Within r2SCAN+rVV10, Ta on As's site in α-As2Te3 (space group C2/m) (on the 4i site with 6 Te neighbours at a mean 2.87 Å) (remark: this charge state isn't settled) is found to have a shortest Ta–As bond length, q = -2 of 2.47 Å and a Ta off-site displacement, q = -2 of 0.56 Å.